Calculated properties

Crystal & System & Method & Remark & Result \\
\hline
gaseous MnCp(CO)(PH3) & name: carbonyl(cyclopentadienyl)(phosphine)manganese & PBE0-D3(BJ)//ωB97X-D3(BJ) & not checked against measurements & anion vertical electron detachment energy (VEDE) 0.84 eV \\
gaseous Co(CO)2(NO)(NCMe) & name: (acetonitrile)dicarbonyl(nitrosyl)cobalt & B2GP-PLYP-D3(BJ)//ωB97X-D3(BJ) & not checked against measurements & VDE (fragmented anion, loosely held together) 2.25 eV \\
gaseous Fe(CO)3(PF3) & name: tricarbonyl(trifluorophosphine)iron & ωB97M-V//ωB97X-D3(BJ) & not checked against measurements & anion vertical electron detachment energy (VEDE) 2.98 eV \\
gaseous Co(CO)(NO)(NCMe) & name: (acetonitrile)(carbonyl)(nitrosyl)cobalt & B2GP-PLYP-D3(BJ)//ωB97X-D3(BJ) & not checked against measurements; an electronic state is unsure & E(neutral) − E(anion) at the rearranged anion geometry 2.05 eV \\
gaseous CoH(cod) & name: (1,5-cyclooctadiene)hydridocobalt & r2SCAN-D4//ωB97X-D3(BJ) & not checked against measurements & anion vertical electron detachment energy (VEDE) 0.87 eV \\
gaseous Sn(OH)(iPr-amd) & name: (N,N'-diisopropylacetamidinato)(hydroxo)tin & ωB97M-V//ωB97X-D3(BJ) & not checked against measurements; the ion is at best metastable & anion vertical electron detachment energy (VEDE) 0.87 eV \\
gaseous C2F5CH=CH2 & name: 3,3,4,4,4-pentafluoro-1-butene & CCSD(T)//ωB97X-D3(BJ) & not checked against measurements; the ion is at best metastable & anion vertical detachment energy (anion greatly stretched) 1.97 eV \\
gaseous MoCl2(NCMe)2 & name: bis(acetonitrile)dichloromolybdenum & B2GP-PLYP-D3(BJ)//ωB97X-D3(BJ) & not checked against measurements & E(neutral) − E(anion) at the rearranged anion geometry 2.88 eV \\
gaseous Ru(CO)3(NCMe) & name: (acetonitrile)tricarbonylruthenium & ωB97M-V//ωB97X-D3(BJ) & not checked against measurements & E(neutral) − E(anion) at the rearranged anion geometry 1.81 eV \\
gaseous CuCl(NCMe) & name: (acetonitrile)chlorocopper & PBE0-D3(BJ)//ωB97X-D3(BJ) & not checked against measurements & E(neutral) − E(anion) at the rearranged anion geometry 2.62 eV \\